First-principles data

## [Sn(NH2OH)(H2O)5]2+ cation in aqueous media, distorted pentagonal pyramidal, singlet, ligand bound by 1 O on N, protonated at amine N; ligand, in any protonation state: hydroxylamine
ωB97M-V/SMD//B3LYP-D4 with no outer waters results
IAO-derived charge on the tin atom: 1.16 e
net charge on the NH2OH ligand from IAO population analysis: 0.25 e
average intrinsic atomic orbital (IAO) charge per coordinated water molecule: 0.12 e
q_IAO(most positive H): 0.430 e

## pristine (001) facet of C54-type TiSi2, Ru atom (in O4Ru; bonded to 4 O, and to Si and 2 Ti of the surface) of reacted RuO4 (split into O3Ru (on Si and Ti) and O (on Si and Ti)), coverage 0.64 per nm²
PBEsol ΔSCF on r2SCAN+rVV10 geometries results
remark: its lab check passed, but had no case like this; the thin slab distorts; the surface is metastable, as it has a lower form; its calibration, in a metal, may not carry over; other products may be lower; less sure for a transition metal in a compound
BE(Ru 3d5/2) relative to the Fermi edge with single-line experimental calibration: 279.66 eV

## gaseous Ir(C5Me5), name: (pentamethylcyclopentadienyl)iridium
r2SCAN-D4//ωB97X-D3(BJ) results
remark: not checked against measurements; a ground state's spin is unsure
vertical ionization energy: 5.78 eV
adiabatic IE: 5.72 eV
vertical first electron affinity: 0.79 eV
electron affinity E(optimized neutral) − E(optimized anion): 0.91 eV

## dissociation of adsorbed RhCl(CO)2 to adsorbed RhCl(CO) and CO on the Rh(111) surface with CH3 preadsorbed at a coverage of 6.0 nm⁻², 1.01 nm² cell
harmonic transition-state theory on RPBE//rev-vdW-DF2 results
remark: the barrier may be too high, as the path starts above the reactants' lowest state; the layer rearranges into a higher form than its reference, and a lower one may exist; the search may have missed a lower arrangement of the layer; may be too fast, as any rise to the separated fragments isn't counted
log10 of the forward rate coefficient in s⁻¹ at 200 °C: 6.5
log10 of the forward rate coefficient in s⁻¹ at 300 °C: 7.6
log10 of the forward rate coefficient in s⁻¹ at 400 °C: 8.3
log10(reaction probability per collision from the gas) at 300 °C, site blocking by the layer ignored: -2.7

## As–Te pair (neutral atoms, isolated), lowest electronic state found, relative to the separate atoms
scalar-relativistic Hartree-Fock results
remark: not checked against measurements; the basis may hold a barely bound electron too tightly
interaction potential at an internuclear distance of 0.4 Å: 4891.8 eV

## Al3Sc(111) slab with one Ni atom substituted at the Sc site 0.2 Å below its Al/Sc-terminated surface
BEEF-vdW on rescaled rev-vdW-DF2 geometries results
remark: the same calculation in rev-vdW-DF2 missed its lab check on pure metals
substitutional formation energy referenced to ferromagnetic solid Ni and to solid Sc: 1.33 eV
seg. energy (ref. like site at depth 4.9 Å, negative favors this site): -0.53 eV

## PF3 adsorbed on Al/Ru-terminated RuAl(110), 1.01 nm² cell
rev-vdW-DF2 results
work function for an areal density of 3.9 adsorbates per nm²: 5.86 eV
mean Bader charge per adsorbate at 3.9 per nm²: -0.09 e
work function for an areal density of 4.9 adsorbates per nm²: 5.92 eV
mean Bader charge per adsorbate at 4.9 per nm²: -0.10 e
work function for an areal density of 5.9 adsorbates per nm²: 5.98 eV
mean Bader charge per adsorbate at 5.9 per nm²: -0.11 e

## amorphous In-Ga oxide (In:Ga = 1:1), Ga atom (bonded to 5 O; 2.66 Å from the defect) at an O vacancy holding one H (charge +1; as H on metal; the missing O was bonded to 2 In and 2 Ga; nearest metals In at 2.2 Å, Ga at 2.4 Å, Ga at 2.4 Å, In at 2.8 Å and Ga at 3.4 Å)
HSE06 on r2SCAN geometries results
remark: such values missed their lab check; a learned potential made the glass; the sign means little, as η is near 1
⁷¹Ga C_Q: 14.0 MHz